Calculated properties

* tetragonal ordered Hg0.6Zn0.4Te (space group I-4m2), +2.4% uniaxial deformation along [001], cell otherwise fixed: r2SCAN+D3(BJ) theoretical VBM–CBM gap 0.20 eV